1. aragonite-type SrCO3, (001) facet, 12.7 Å film: DFT-HSE06 computed energy gap 4.9 eV
2. α-cristobalite GeO2, (001) facet, 10.8 Å film: HSE06@PBE computed min. direct gap 4.068 eV; vs experimental value: bulk GeO2 (rutile, P42/mnm): band gap = 4.6 eV
3. cubic Ni3RuSi8 [Pm-3m, #221], neutral vacant silicon site (Va_Si), 24-atom cell, from the pure elements: DFT-PBEsol formation energy 2.1 eV
4. trigonal TaMoSe3Te [P3m1, #156], neutral tellurium antisite on the selenium site (Te_Se) (site 3 of 3), 24-atom cell: rev-vdW-DF2 (remark: doubtful) average DOS within approximately ±0.4 eV of the Fermi level 0.433 states/eV per atom
5. ilmenite-type MgSnO3 [R-3, #148]: DFT-PBE calculated density 5.422 g/cm3, mean nearest-neighbour (NN) spacing 2.064 Å, a 5.328 Å, unit-cell edge length c 14.28 Å, mean separation ⟨d⟩ between tin and its 6 closest neighbors 2.111 Å; vs experimental value: a = 5.234 Å (rhombohedral)
6. rhombohedral Rb2O6IBr [R3m, #160]: DFT-r2SCAN mean clamped-ion dielectric constant 2.969, static refractive index n(0) averaged over directions 1.723, linear birefringence (e-ray index minus o-ray index) -0.131
7. trigonal LiIO3 [P3, #143], tungsten substituting for iodine (W_I), 1 in 6: DFT-r2SCAN a 5.430 Å, unit-cell edge length c 5.065 Å, doped-site bond distance d_avg, averaged over the 3 nearest neighbours 1.799 Å, per-atom volume change ΔV/V0 -1.739 %
8. hexagonal ZrCl3 [P63/mcm, #193], hafnium substituting for zirconium (Hf_Zr), 1 in 6: r2SCAN+D3(BJ) substitutional energy 0.2 eV
9. trigonal IrPd3 [P-3m1, #164], (10-10) facet, 9.4 Å film: rVV10 average DOS within approximately ±0.2 eV of the Fermi level 1.678 states/eV per atom
10. orthorhombic WMoGe2Si2 [Amm2, #38]: PET-OMat-S (machine-learned potential) E_f -0.2 eV per atom
11. trigonal WSSe [P-3m1, #164], 2D form, 1 layer: optB88-vdW (remark: doubtful: it includes the strain energy of another functional's geometry) E_f -0.7 eV per atom
12. rhombohedral Li2Zn [R3m, #160], (11-20) facet, 10.0 Å film: DFT-PBE average DOS within approximately ±0.2 eV of the Fermi level 0.391 states/eV per atom